Computed values

monoclinic HfO₂ (P2₁/c, #14), nearest-neighbor S_{O}–Mg_{Hf} pair, defect charge -1, S = 1/2, O position (3 × Hf, d_avg = 2.08 Å), ~C1 point symmetry by r2SCAN on HSE06 geometries (remark: this charge is never the stable one) → integrated spin density summed over all Hf sites 0.04 electrons, integrated spin density summed over all Mg sites 0.01 electrons, integrated spin density summed over all O sites 0.47 electrons, integrated spin density summed over all S sites 0.48 electrons
ZrN (Fm3̄m, #225), Ru randomly substituted for Zr, 2.9 defects per 100 lattice sites, i.e. 6% of the Zr sublattice, static lattice, directionally averaged by r2SCAN + Kubo-Greenwood on PBEsol geometries → ρ_res 33.1 uOhm cm, residual resistivity per unit defect concentration 11 μΩ cm per % of sites
4H-SiC (P63mc), Mg on Si's site next to interstitial F, 4H polytype, charge +1, C1 but nearly Cs symmetry, local vibrational mode: the 5th highest of 5, mostly of atoms other than the defect's F and Mg, in a phonon gap by r²SCAN (remark: the ground state's spin is unsure) → fraction of the mode's kinetic energy on a C atom 2.11 Å from the defect's Mg atom 0.42, fraction of the mode's kinetic energy on a C atom 2.13 Å from the defect's Mg atom 0.25, fraction of the mode's kinetic energy on a Si atom 2.57 Å from the defect's Mg atom 0.05, proportion of the vibrational mode's kinetic energy localised on the magnesium of the defect 0.05, fraction of the mode's kinetic energy on a Si atom 2.58 Å from the defect's Mg atom 0.04, fraction of the mode's kinetic energy on a C atom 2.23 Å from the defect's Mg atom 0.03
amorphous Y₂O₃ network, reaction Y-O + HCl → Y-Cl + H-O of one molecule with one Y-O bond, attack at the Y of one YO5 unit, on a typical 2.16 Å bond whose leaving O is shared by 4 Y at 103°, 116° and 137° to it by PBE0-D3(BJ) on r2SCAN+rVV10 geometries (remark: a learned potential made the glass; the molecule falls apart with no barrier; the attacked bond doesn't fully break) → computed Γ–Γ gap of the periodic cell in the product configuration 6.05 eV
oxidative attack of H₂SO₅ in water on the Si–Si bond of SiH₂-Si at a (100)-type edge of the hydrogen-terminated Si10 cage model of silicon, 3 additional explicit water molecules, 1 M preassociated etchant, single-step oxidation by PBE0-D3(BJ)/SMD//B3LYP-D4 (remark: this method missed its lab check; the change with temperature is unreliable) → decadic logarithm of the Eyring–Polanyi rate per bond in s⁻¹ at 80 °C with the pre-formed etchant complex at 1 mol dm⁻³ -7.3, decadic logarithm of the Eyring–Polanyi rate per bond in s⁻¹ at 130 °C with the pre-formed etchant complex at 1 mol dm⁻³ -6.0
an O vacancy near the interface of HfO2/SiO2 on Si(110), 0.3 Å into the amorphous SiO2 from interface 2, the first interface of SiO2 with HfO2, at a site bonded to 1 Hf + 1 Si by HISS (remark: one site in one model; a metastable level in HSE06; includes a wider rearrangement of the stack; the same calculation in HSE06 missed its lab check) → Fermi energy relative to the Si VBM at which charge states +1 and 0 are equally stable 0.74 eV
a-In-Zn-O (cation ratio In:Zn = 2:1), O atom (bonded to 4 In; 3.52 Å from the defect) at an O vacancy holding two H (charge +2; as one H on metal and a hydroxyl; the missing O was bonded to 2 In and 2 Zn; nearest metals Zn at 2.2 Å, In at 2.2 Å, Zn at 2.3 Å, In at 2.6 Å and In at 2.9 Å) by r²SCAN (remark: such values missed their lab check; a learned potential made the glass; includes a lasting rearrangement of the glass) → C_Q (e²qQ/h) of ¹⁷O 1.72 MHz, asymmetry ηQ of the quadrupole coupling tensor 0.87
θ-Al2O3 (C2/m), Hf on Al's site next to Si on Al's site, charge +1, spin 1/2, on the Al site with 4 O at a mean 1.77 Å and the Al site with 6 O at a mean 1.93 Å, about Cs symmetry, nucleus: Al with 6 O at 1.84 to 2.01 Å, 4.38 Å from the atom with the most spin by HSE06 (remark: this charge is never the stable one; the sign means little, as η is near 1) → ²⁷Al quadrupolar coupling constant -4.60 MHz, asymmetry of the EFG tensor 0.98
I adatom on C-precovered, Al-terminated Al₃Ta(110) (9.3 C/nm²), 1.4 nm² surface supercell by RPBE//rev-vdW-DF2 (remark: the same calculation in rev-vdW-DF2 missed its lab check on clean surfaces; the surface itself rearranges; the layer has a lower arrangement that the search missed; the search may have missed a lower arrangement of the layer; may include a further rebuilding of the surface) → E_ads (negative if bound) -3.19 eV
ZrSiO₄ (I4₁/amd, #141), vanadium on the silicon site by DD-RSH-CAM → minimum V–O interatomic distance in charge state -2 1.92 Å, displacement of V from the lattice site in charge state -2 0.01 Å, minimum V–O interatomic distance in charge state -3 1.91 Å, displacement of V from the lattice site in charge state -3 0.03 Å
amorphous Ga2O3, Ga atom (bonded to 5 O at 1.89 to 1.96 Å), defect-free, quenched sample 8 by r2SCAN with semicore states (remark: such values missed their lab check; a learned potential made the glass) → C_Q (e²qQ/h) of ⁷¹Ga -18.5 MHz
H₂O adsorbed on (CH₃)₃CN-precovered Mo(321) with 3.0 (CH₃)₃CN per nm², 1.67 nm² surface supercell by rev-vdW-DF2 (remark: the layer rearranges into a lower form than its reference; the search may have missed a lower arrangement of the layer) → shortest O–Mo bond length between adsorbate and surface 2.35 Å, maximum O-H bond length within the adsorbate 1.00 Å
unsupported 7-cation-layer Hf₀.₅Zr₀.₅O₂ (100) slab cleaved from the tetragonal P42/nmc phase, indexed with a = 3.6 Å, b = 3.6 Å, c = 5.2 Å, alternating Hf/Zr layers, no adsorbates by HSE06 on r2SCAN+rVV10 geometries (remark: not checked against measurements; it may have no barrier to the lower form; only metastable) → E_surf (mean of both faces) 1.6 J m⁻²
zinc blende Al0.75Sc0.25N with Si on 4.17% of the cation sites and C on 4.17% of the anion sites, stress-free, one quasi-random Al34Sc12Si2C2N46 cell by r2SCAN+rVV10 (remark: not checked against measurements) → ΔE vs. wurtzite (B4) 95.0 meV per formula unit
extra H atom at an interstitial site near the amorphous HfO₂/amorphous In₃GaZn₂O₈ interface, distance to interface 1 = 6.3 Å, in a-In₃GaZn₂O₈, CN(O) = 1 at q = +1, CN(In) = 2 at q = -1, EF - E_VBM(a-In₃GaZn₂O₈) = 0, μ referenced to H₂ molecules by HISS (remark: one site in one model; its depth differs with its charge; not checked against measurements) → formation energy of the +1 charge state -3.52 eV
amorphous In-Ga-Zn-O (In:Ga:Zn = 2:1:1), Zn atom (bonded to 4 O; 2.62 Å from the defect) at interstitial H (charge -1; as a hydroxyl; nearest metals Zn at 2.6 Å, In at 2.7 Å, In at 3.0 Å, In at 3.1 Å and In at 3.1 Å) by LAK on r2SCAN geometries (remark: such values missed their lab check; a learned potential made the glass; metals trap two of the electrons, and in HSE06 such forms are almost never as stable as charge +1; includes a lasting rearrangement of the glass) → ⁶⁷Zn C_Q 18.5 MHz
hexagonal La2O3 (P-3m1), Sn on La's site, net spin 1 μB at charge 0 and 0 μB at charge -1 by r2SCAN + one-dimensional multiphonon theory with HSE06 coupling (remark: one charge is never the lowest (negative U); the host also self-traps holes; from an extrapolated curve; other routes probably dominate; such values missed their lab check badly, and real capture can be far faster) → σp (direct multiphonon, 300 K, q = -1) 7.9e-16 cm²
vacant In site near the interface of HfO₂ with In-terminated InAs(001), 3.5 Å into the InAs from interface 2, the lower cation-terminated (001) face of InAs against HfO2, at a site bonded to 4 As by HSE06 (remark: one site in one model; this method missed its lab check) → isotropic As-75 hyperfine coupling constant of the atom with the largest spin density, charge state 0 26.1 MHz
amorphous In-Ga-Zn oxide (In:Ga:Zn = 1:2:1), Zn atom (bonded to 4 O; 3.27 Å from the defect) at interstitial H (charge -1; as a hydroxyl; nearest metals Zn at 2.5 Å, Ga at 2.5 Å, Ga at 2.6 Å, Zn at 2.9 Å and Ga at 3.1 Å) by r²SCAN (remark: not checked against measurements; a learned potential made the glass; it may ionize in a larger cell; metals trap two of the electrons, and in HSE06 such forms are almost never as stable as charge +1; includes a lasting rearrangement of the glass; without the cell's charged background, about 0.2 eV higher per unit of positive charge; with the core hole its sign may differ) → ΔEB(Zn 1s, initial state) with respect to the pristine-film Zn average -0.03 eV, initial-state contribution to the Zn 1s binding energy shift, referenced to the same atom with no defect present -0.16 eV
Q³ α-cristobalite SiO₂(101) surface (4.9 SiOH nm⁻²), band of the O-H stretch of weakly hydrogen-bonded OH bonded to Si (the lower in wavenumber of 2 such; 2 modes per cell) at the reacting site before the step O-H* + HfBr4 → O-HfBr3* + HBr, 1.6 nm² supercell by rev-vdW-DF2 (remark: such values missed their lab check in r2SCAN+rVV10) → harmonic freq. (intensity-weighted avg.) 3539 cm^-1
[TiCl₃(OH)₂(H₂O)]2− in water, distorted octahedral, S = 1/2 by ωB97M-V/SMD//B3LYP-D4 with no outer waters → IAO charge on Ti 1.17 e, mean IAO charge of the coordinated chlorine atoms -0.70 e, IAO charge on the water ligand 0.05 e, average IAO charge per hydroxide ligand -0.55 e, charge of the most positive hydrogen atom in the intrinsic atomic orbital basis 0.415 e, Nα − Nβ on Ti 0.98
gaseous TiCl4(thf)⁺, doublet, cation of: tetrachloro(tetrahydrofuran)titanium by ωB97X-D3(BJ) → most positive spin population of an individual chlorine atom from Hirshfeld analysis 0.54, Hirshfeld spin population on the tetrahydrofuran ligand 0.00
bare iridium (111) substrate, band of the W-Cl stretch of Cl bonded to W (one mode per cell) at the reacting site after the step WCl5 → WCl4* + Cl*, 1.0 nm² supercell by PBEsol (remark: such values missed their lab check in r2SCAN+rVV10; the product may have lower forms) → harmonic vibrational frequency 367 cm^-1
ZB GaAs, nearest-neighbor V_{As}–Sn_{Ga} pair, charge +1, spin 1/2, about Cs symmetry, nucleus: Ga with 4 As at 2.45 to 2.46 Å, 7.85 Å from the atom with the most spin by HSE06 (remark: this charge is never the stable one; the isotropic part lacks core polarization) → isotropic hyperfine parameter a(⁶⁹Ga) 95.0 MHz, b(⁶⁹Ga) (axial hf term, A∥ = a + 2b) 5.87 MHz
OsAl (Pm3̄m, #221), one He atom captured by the Al monovacancy, He with 7 Al and 7 Os neighbors, one Os leaving its site to form the antisite Os_Al by r²SCAN → closest He-Al contact 2.46 Å, closest He-Os contact 2.55 Å, off-center displacement of He from the vacancy at the nearest ideal Os site 0.18 Å
Fe (Im3̄m, #229), substitutional Ta on the Fe site at the 1/2⟨111⟩ edge dislocation, dislocation with b = 1/2⟨111⟩ lying along ⟨112⟩ in the (110) slip plane, defect–image distance 7.0 Å along the line by r2SCAN on RPBE geometries (remark: this method missed its lab check; relaxed with another moment than this method's; functionals differ widely in iron) → segregation energy to the dislocation, sign chosen so that positive means attraction 0.42 eV
gas-phase ion-pair formation e⁻ + SnCl3(hfac) → SnCl2(hfac)⁺ + Cl⁻ + e⁻, hfac: hexafluoroacetylacetonato by PBE0-D3(BJ)//ωB97X-D3(BJ) (remark: not checked against measurements) → thermochemical threshold at 0 K 7.34 eV
amorphous InGaZnO4 of low density (4.75 g/cm³), O atom (bonded to 2 In, 1 Ga and 1 Zn; 3.80 Å from the defect) at an O vacancy with one H 4.3 Å away (charge +1; as H on metal; the missing O was bonded to 2 In and 1 Ga; the metals nearest to the vacant site are Ga at 1.9 Å, In at 2.4 Å, In at 2.9 Å, Zn at 3.3 Å and Zn at 4.0 Å) by HSE06 on r2SCAN geometries (remark: such values missed their lab check; a learned potential made the glass) → C_Q (e²qQ/h) of ¹⁷O -3.13 MHz
Ag diffusion along the (11-22)[1-100] symmetric tilt grain boundary in hcp Ru by RPBE (remark: the same calculation in r2SCAN missed its lab check) → E_segr vs the solute in its ground-state site in bulk Ru (<0 = bound) -0.45 eV
RuAl (Pm3̄m, #221), Cd_{Al} by PBEsol on r2SCAN geometries (remark: not checked against measurements) → solution energy of Cd relative to bulk Cd and bulk Al 2.91 eV
CuAl₂ (I4/mcm, #140), Ru_Cu-O_i pair, θ-type cell of 96 sites, r = 5.71 Å, zero common host neighbours, 4 Al around O by r²SCAN → relaxation volume difference ΔΩ_rel (pair minus sum of isolated defects) 0.3 Å³, largest shift in position of any host atom 0.23 Å, Ru Bader charge -3.91 e, closest Ru-Cu contact 2.50 Å, displacement of Ru from the ideal lattice site 0.02 Å, O Bader charge -1.83 e
surface reaction CH₂CHNH₂_ads → CHCHNH₂_ads + H_ads on CoSi₂(110), Co/Si termination by harmonic transition-state theory on r2SCAN+rVV10//rev-vdW-DF2 (remark: the same calculation in rev-vdW-DF2 missed its lab check on barriers) → log10 of the forward rate constant in s⁻¹ at 200 °C 4.6, log10 of the forward rate constant in s⁻¹ at 300 °C 6.0, log10 of the forward rate constant in s⁻¹ at 400 °C 7.1, log10 of the reverse rate coefficient in s⁻¹ per surface site at 300 °C, for unit coverages of the reacting species 4.4, log10 of the reactive sticking probability at 300 °C 0.0